Crystal  Space group  Method  Result
Sr4Sb2S  Cmce  r2SCAN+rVV10  absolute value of eQV_zz/h at the sulfur nucleus 6.02 MHz; frequency of the uppermost S NQR line 3.17 MHz
Mg10In6Ga  P-31m  DFT (r2SCAN)  absolute value of eQV_zz/h at the gallium nucleus 14.8 MHz; frequency of the uppermost Ga NQR line 7.38 MHz